Calculated properties

ditungsten carbide (Pnnm, orthorhombic) by PET-OMAD-S (machine-learned potential) → bulk modulus B0 328 GPa
NiCoFe (Imm2, orthorhombic), uniaxial strain ε = +2% along [100] by MEAM (force field) → E_strain 2.505 meV per atom, uniaxial normal stress (compression negative) 3.407 GPa